## Mg₈Al₁₁Sn₈As₂₇ in I4̄, Ge replacing Al
derived from HSE06, and from a hydrogen-like model (on r2SCAN+rVV10's band mass), and from the study of a defect (r2SCAN+rVV10, against HSE06's band edges) results
formation energy of ionised Ge at the conduction-band bottom: -0.27 eV

## VRe4B3 in I4/mcm
PBEsol results
bulk modulus: 371 GPa